Simulation summary

Formula; Space group; System; Theory; Result
triclinic ordered CdSiP0.5As1.5; P1, no. 1; ordering with P1 symmetry, 58% of pairs unlike; PET-OMat-S (machine-learned potential); B0 57 GPa
tetragonal chromium cobalt germanide (Cr2CoGe); P4/mmm, no. 123; -; r2SCAN; formation enthalpy 0.23 eV atom⁻¹